DFT results

* ZnIrF6 (R-3), neutral Ir-on-Zn antisite, 32-atom cell: r2SCAN average outward movement of the atoms coordinating the defect site -0.007 Å, largest displacement magnitude among host-lattice atoms 0.098 Å
* Ti4ZnN2 (Cmcm), neutral Ti vacancy (4-fold site), 42-atom cell: r2SCAN average outward movement of the atoms coordinating the defect site 0.139 Å, largest displacement magnitude among host-lattice atoms 0.140 Å
* TiIrCuAl (F-43m), neutral Ti-on-Al antisite defect (TiAl), 32 atoms/cell: r2SCAN average outward movement of the atoms coordinating the defect site -0.006 Å, largest displacement magnitude among host-lattice atoms 0.070 Å
* Cd<sub>6</sub>SSe<sub>5</sub> (P31m), neutral vacancy on the Se sublattice (VSe) (site 2 of 2), 36 atoms/cell: HSE06 average outward movement of the atoms coordinating the defect site -0.280 Å, largest displacement magnitude among host-lattice atoms 0.809 Å
* MgTaIr<sub>2</sub> (P4/mmm), neutral vacancy on the Ta sublattice (VTa), 32 atoms/cell: r2SCAN average outward movement of the atoms coordinating the defect site -0.073 Å, largest displacement magnitude among host-lattice atoms 0.269 Å
* TaW<sub>5</sub>Mo<sub>4</sub> (P4/mmm), neutral Mo-on-W antisite defect (MoW) (site 3 of 3), 40 atoms/cell: r2SCAN average outward movement of the atoms coordinating the defect site -0.001 Å, largest displacement magnitude among host-lattice atoms 0.003 Å
* Au<sub>5</sub>Zn<sub>4</sub>Ge (P4/mmm), neutral Au-on-Zn antisite defect (AuZn) (next to 8 Au, 1 Ge and 5 Zn), 40 atoms/cell: r2SCAN average outward movement of the atoms coordinating the defect site 0.051 Å, largest displacement magnitude among host-lattice atoms 0.152 Å
* MnCu<sub>4</sub>ZnAl<sub>2</sub> (P4/mmm), neutral vacancy on the Al sublattice (VAl) (next to 8 Cu and 4 Mn), 32 atoms/cell: PBEsol average outward movement of the atoms coordinating the defect site -0.037 Å, largest displacement magnitude among host-lattice atoms 0.073 Å
* Sn<sub>4</sub>SiGe<sub>5</sub> (Cm), neutral vacancy on the Ge sublattice (VGe) (site 4 of 5), 30 atoms/cell: r2SCAN average outward movement of the atoms coordinating the defect site -0.495 Å, largest displacement magnitude among host-lattice atoms 1.808 Å
* La<sub>2</sub>Pt<sub>2</sub>SbP (P3m1), neutral vacancy on the Sb sublattice (VSb), 24 atoms/cell: r2SCAN average outward movement of the atoms coordinating the defect site -0.967 Å, largest displacement magnitude among host-lattice atoms 0.968 Å
* CrTiHfN<sub>3</sub> (P3m1), neutral vacancy on the Cr sublattice (VCr), 24 atoms/cell: r2SCAN (remark: not the ground state) average outward movement of the atoms coordinating the defect site 0.109 Å, largest displacement magnitude among host-lattice atoms 0.139 Å
* Ti<sub>2</sub>Ta<sub>2</sub>Co (I4/mmm), neutral Co-on-Ta antisite defect (CoTa), 25 atoms/cell: PBEsol average outward movement of the atoms coordinating the defect site -0.029 Å, largest displacement magnitude among host-lattice atoms 0.153 Å
* Al<sub>4</sub>N<sub>2</sub>PAs (R3m), neutral P-on-As antisite defect (PAs), 32 atoms/cell: r2SCAN average outward movement of the atoms coordinating the defect site -0.052 Å, largest displacement magnitude among host-lattice atoms 0.064 Å
* RbTlC2O6 (R-3), neutral Rb vacancy, 40-atom cell: r2SCAN average outward movement of the atoms coordinating the defect site 0.048 Å, largest displacement magnitude among host-lattice atoms 0.098 Å
* Mg<sub>2</sub>Y<sub>3</sub>Au<sub>3</sub>Zn (Cm), neutral vacancy on the Au sublattice (VAu) (next to 2 Mg, 6 Y and 1 Zn), 27 atoms/cell: r2SCAN average outward movement of the atoms coordinating the defect site 0.024 Å, largest displacement magnitude among host-lattice atoms 0.100 Å
* Co<sub>3</sub>Si<sub>2</sub> (P-6m2), neutral vacancy on the Si sublattice (VSi) (8-fold site), 30 atoms/cell: r2SCAN average outward movement of the atoms coordinating the defect site 0.026 Å, largest displacement magnitude among host-lattice atoms 0.323 Å
* Zr2Ti4MoN7 (P-1), neutral N vacancy (next to 1 Mo, 4 Ti and 1 Zr), 42-atom cell: r2SCAN average outward movement of the atoms coordinating the defect site 0.010 Å, largest displacement magnitude among host-lattice atoms 0.194 Å
* La<sub>4</sub>InCl<sub>5</sub> (C2/m), neutral vacancy on the La sublattice (VLa) (next to 5 Cl and 1 In), 30 atoms/cell: r2SCAN average outward movement of the atoms coordinating the defect site 0.215 Å, largest displacement magnitude among host-lattice atoms 0.902 Å
* Zr<sub>2</sub>TaS<sub>6</sub>, neutral Ta-on-Zr antisite defect (TaZr) in a sheet, 27 atoms/cell: r2SCAN average outward movement of the atoms coordinating the defect site -0.081 Å
* InAl<sub>2</sub>Sb<sub>3</sub> (Pm), neutral vacancy on the In sublattice (VIn) (site 1 of 2), 24 atoms/cell: r2SCAN average outward movement of the atoms coordinating the defect site -0.155 Å, largest displacement magnitude among host-lattice atoms 0.408 Å
* In<sub>2</sub>Ga<sub>3</sub>P<sub>5</sub> (C2), neutral Ga-on-In antisite defect (GaIn), 30 atoms/cell: r2SCAN average outward movement of the atoms coordinating the defect site -0.141 Å, largest displacement magnitude among host-lattice atoms 0.145 Å
* HfZrCN (P4mm), neutral C vacancy (next to 5 Hf and 1 Zr), 48-atom cell: r2SCAN average outward movement of the atoms coordinating the defect site 0.066 Å, largest displacement magnitude among host-lattice atoms 0.071 Å
* Nb<sub>2</sub>PtSi<sub>2</sub> (P4/mbm), neutral Si-on-Pt antisite defect (SiPt), 30 atoms/cell: r2SCAN average outward movement of the atoms coordinating the defect site 0.017 Å, largest displacement magnitude among host-lattice atoms 0.093 Å
* LiLuNiGe (F-43m), neutral vacancy on the Li sublattice (VLi), 32 atoms/cell: r2SCAN average outward movement of the atoms coordinating the defect site -0.081 Å, largest displacement magnitude among host-lattice atoms 0.205 Å
* Y<sub>2</sub>Rh<sub>3</sub>Au (R-3m), neutral vacancy on the Y sublattice (VY), 24 atoms/cell: r2SCAN average outward movement of the atoms coordinating the defect site -0.072 Å, largest displacement magnitude among host-lattice atoms 0.722 Å
* PtSTe (C2/m), neutral Pt-on-S antisite defect (PtS), 36 atoms/cell: r²SCAN+D3(BJ) average outward movement of the atoms coordinating the defect site -0.014 Å, largest displacement magnitude among host-lattice atoms 0.159 Å
* BaMg2Sb2 (I4/mmm), neutral Sb vacancy, 45-atom cell: r2SCAN average outward movement of the atoms coordinating the defect site -0.036 Å, largest displacement magnitude among host-lattice atoms 0.230 Å
* Sr<sub>4</sub>Hf<sub>3</sub>TiO<sub>12</sub> (P-1), neutral vacancy on the Sr sublattice (VSr) (8-fold site), 40 atoms/cell: r2SCAN average outward movement of the atoms coordinating the defect site 0.203 Å, largest displacement magnitude among host-lattice atoms 0.554 Å
* TaW<sub>3</sub>S<sub>5</sub>Se<sub>3</sub> (Cm), neutral Se-on-W antisite defect (SeW) (site 2 of 3), 24 atoms/cell: r²SCAN+D3(BJ) average outward movement of the atoms coordinating the defect site 0.119 Å, largest displacement magnitude among host-lattice atoms 0.205 Å
* Al4Ag2MoNb (Pmm2), neutral Mo-on-Al antisite defect (Mo_Al) (site 4 of 4), supercell of 32 atoms: r2SCAN average outward movement of the atoms coordinating the defect site -0.018 Å, largest displacement magnitude among host-lattice atoms 0.185 Å
* NaRaIrH<sub>6</sub> (F-43m), neutral Ir-on-Na antisite defect (IrNa), 36 atoms/cell: r2SCAN average outward movement of the atoms coordinating the defect site -0.036 Å, largest displacement magnitude among host-lattice atoms 0.067 Å
* Sc<sub>2</sub>ZrO (Cmmm), neutral vacancy on the O sublattice (VO), 36 atoms/cell: r2SCAN average outward movement of the atoms coordinating the defect site 0.041 Å, largest displacement magnitude among host-lattice atoms 0.106 Å